Calculated properties

formula, case, method, remark, result
CH2NH2(a) → CH2(a) + NH2(a) on the ruthenium (10-11) surface, -, rev-vdW-DF2, not checked against measurements, reaction energy (each species adsorbed separately) -0.70 eV
amorphous HfO2 with 6.7 OH per nm², "reaction O-H* + MoCl5 → O-MoCl4* + HCl at a full inhibitor layer of ethanol (bound by EtOH + OH* → C2H5O* + H2O; 5.9 per nm²), less one molecule per cell,, 1.19 nm² cell, gas at 10 Pa", transition-state theory on rev-vdW-DF2//r2SCAN+rVV10, "not checked against measurements; from a constrained structure, not a true saddle; its electronic state is in doubt; one patch of a glass that a learned potential made; the separated products may be too high; with estimated vibrations", "log10 of the net rate per site in s⁻¹, ignoring competing reactions (250 °C) -2.1; log10 of the net rate per site in s⁻¹, ignoring competing reactions (400 °C) -1.6; log10 of the net rate per site in s⁻¹, ignoring competing reactions (550 °C) -1.6"
substitutional Sb on Si sites at the (112)[1-10] symmetric tilt grain boundary of C11b-MoSi2, 1 solute atom per 0.82 nm², RPBE, not checked against measurements; the solute relaxes over 1 Å off that site, segregation energy from a substitutional site in bulk MoSi2 (negative if bound) (most stable site) -0.94 eV
Hf in place of one Si atom in the top plane of the Si-terminated MnP-type RhSi(011) surface, c > a > b cell setting, rev-vdW-DF2, this method missed its lab check on pure metals, "substitution energy (Hf taken from solid Hf, Si returned to solid Si) 0.39 eV"
the transition state of the gas-phase protolysis MoCp(CO)2(NO) + HCOOH → Mo(HCOO)(CO)2(NO) + CpH, singlet path, ωB97X-D3(BJ), -, H-C distance (forming bond) 1.35 Å; H-C Mayer bond order (forming bond) 0.48
non-crystalline In–Ga–Zn oxide with [In]:[Ga]:[Zn] = 5:1:6, "O atom (bonded to 1 In, 1 Ga and 1 Zn; to 2 In, 1 Ga and 1 Zn without the defect; 2.53 Å from the defect) at an O vacancy (charge 0; the missing O was bonded to 2 In and 1 Ga; nearest metals Ga at 1.5 Å, In at 1.8 Å, Zn at 3.2 Å, In at 3.3 Å and Zn at 3.4 Å)", r2SCAN, not checked against measurements; a learned potential made the glass; includes a lasting rearrangement of the glass; with the core hole its sign may differ, initial-state O 1s binding-energy shift (relative to its element's mean in the defect-free film) 0.40 eV; initial-state O 1s binding-energy shift (relative to the same atom without the defect) -0.61 eV
F on O's site in amorphous In-Ga-Zn oxide (In:Ga:Zn = 3:2:1), "at an O site originally bonded to Ga at 1.86 Å, Ga at 1.95 Å, In at 2.15 Å, Fermi level at the conduction band minimum, against ½F2 and ½O2", HISS, a learned potential made the glass; not checked against measurements; one site in one model, formation energy (charge -1) 0.45 eV
silicon-I, "As_Si-N_i pair, charge +1, spin 1/2, about C1 symmetry, nucleus: Si with 1 N at 1.74 Å, 2 Si at 2.33 to 2.46 Å and 1 As at 2.40 Å, 2.98 Å from the atom with the most spin", HSE06, this charge is never the stable one; the isotropic part lacks core polarization, isotropic ²⁹Si hyperfine coupling a -78.1 MHz; axial ²⁹Si hyperfine coupling b (A∥ = a + 2b) -1.18 MHz